We ran DFT (r2SCAN) on a rhombohedral Nb<sub>2</sub>CSb(11-20) slab (R-3m) (t<sub>film</sub> = 8.2 Å) and found that its surface energy per unit area is 1.9 J m-2.
We ran DFT-PBEsol on a hexagonal ZrCuSn(11-20) slab (P6<sub>3</sub>mc) (t<sub>film</sub> = 8.8 Å) and found that its surface energy per unit area is 1.6 J m-2.
When a tetragonal V<sub>4</sub>Fe<sub>5</sub>Ga(101) slab (P4/mmm) (t<sub>film</sub> = 8.4 Å) is calculated with PET-OMat-S (machine-learned potential), the surface energy per unit area is 2.7 J m-2.
When the (100) surface of Ta2NbSi2 (P4/mbm) (6.7 Å film) is calculated with MS-B86bl (remark: doubtful: it includes the strain energy of another functional's geometry), the surface energy per unit area is 2.6 J m-2.
We ran MACE-MPA-0 (machine-learned potential) on a hexagonal CaZnGe(11-20) slab (P-6m2) (t<sub>film</sub> = 6.3 Å) and found that its surface energy per unit area is 1.0 J m-2.
When a monoclinic Nb<sub>5</sub>In<sub>2</sub>(100) slab (C2/m) (t<sub>film</sub> = 14.9 Å) is calculated with DFT (r2SCAN), the surface energy per unit area is 2.0 J m-2.
When a trigonal YSc<sub>2</sub>S<sub>3</sub>(10-10) slab (P-3m1) (t<sub>film</sub> = 12.9 Å) is calculated with hybrid DFT (HSE06) (remark: doubtful: it includes the strain energy of another functional's geometry), the surface energy per unit area is 1.1 J m-2.
We ran r2SCAN+SOC on a tetragonal YNb<sub>2</sub>Ru<sub>3</sub>(110) slab (P4/mmm) (t<sub>film</sub> = 4.4 Å) (remark: doubtful: it includes the strain energy of another functional's geometry) and found that its surface energy per unit area is 1.9 J m-2.
When a hexagonal Sc<sub>6</sub>MnAs<sub>2</sub>(10-10) slab (P-62m) (t<sub>film</sub> = 6.2 Å) is calculated with hybrid DFT (HSE06) (remark: doubtful: it includes the strain energy of another functional's geometry), the surface energy per unit area is 1.1 J m-2.
When a tetragonal Ni<sub>4</sub>ZnAl<sub>3</sub>(110) slab (P4/mmm) (t<sub>film</sub> = 6.1 Å) is calculated with DFT (r2SCAN), the surface energy per unit area is 1.7 J m-2.
When an orthorhombic Mg<sub>2</sub>LaPd(001) slab (Cmcm) (t<sub>film</sub> = 12.4 Å) is calculated with DFT-PBEsol, the surface energy per unit area is 1.0 J m-2.
When an orthorhombic SrAu<sub>2</sub>AgGe(100) slab (Imm2) (t<sub>film</sub> = 8.8 Å) is calculated with r2SCAN+D3(BJ)-ATM, the surface energy per unit area is 1.0 J m-2.
We ran hybrid DFT (HSE06) on the (010) surface of RuAl2 (Fddd) (10.0 Å film) (remark: doubtful: it includes the strain energy of another functional's geometry) and found that its surface energy per unit area is 2.7 J m-2.
We ran MEAM (force field) on a monoclinic Pt<sub>5</sub>Cu<sub>7</sub>(010) slab (C2/m) (t<sub>film</sub> = 4.0 Å) and found that its surface energy per unit area is 1.5 J m-2.
When a tetragonal Zr<sub>5</sub>Al<sub>3</sub>(101) slab (I4/mcm) (t<sub>film</sub> = 7.2 Å) is calculated with MACE-MPA-0 (machine-learned potential), the surface energy per unit area is 1.6 J m-2.
When the (101) surface of MnCo5 (P4/mmm) (4.7 Å film) is calculated with DFT (LDA) (remark: doubtful: it includes the strain energy of another functional's geometry), the surface energy per unit area is 3.8 J m-2.
When the (100) surface of CaGa4 (I4/mmm) (13.0 Å film) is calculated with BEEF-vdW (remark: doubtful: it includes the strain energy of another functional's geometry), the surface energy per unit area is 0.5 J m-2.
We ran DFT (r2SCAN) on a trigonal HfNbCSn(11-20) slab (P-3m1) (t<sub>film</sub> = 8.2 Å) and found that its surface energy per unit area is 2.1 J m-2.
When a monoclinic RhSnTe(100) slab (P2<sub>1</sub>/c) (t<sub>film</sub> = 11.8 Å) is calculated with HISS+SOC (remark: doubtful: it includes the strain energy of another functional's geometry), the surface energy per unit area is 0.8 J m-2.
We ran r2SCAN+SOC on an orthorhombic ZrPtGa<sub>2</sub>(001) slab (Pnma) (t<sub>film</sub> = 4.9 Å) (remark: doubtful: it includes the strain energy of another functional's geometry) and found that its surface energy per unit area is 1.7 J m-2.
We ran SevenNet-l3i5 (machine-learned potential) on a cubic Zr<sub>4</sub>CuSe<sub>4</sub>S<sub>4</sub>(001) slab (F-43m) (t<sub>film</sub> = 10.4 Å) and found that its surface energy per unit area is 0.4 J m-2.
We ran EAM (force field) on a monoclinic Pd<sub>5</sub>Au<sub>7</sub>(100) slab (C2/m) (t<sub>film</sub> = 19.3 Å) and found that its surface energy per unit area is 1.3 J m-2.
When an orthorhombic Ti<sub>5</sub>NbZn<sub>6</sub>(001) slab (Immm) (t<sub>film</sub> = 5.9 Å) is calculated with MACE-MPA-0 (machine-learned potential), the surface energy per unit area is 1.6 J m-2.
We ran r2SCAN+rVV10 on an orthorhombic RuPdO<sub>4</sub>(100) slab (Cmmm) (t<sub>film</sub> = 9.5 Å) (remark: doubtful: it includes the strain energy of another functional's geometry) and found that its surface energy per unit area is 1.7 J m-2.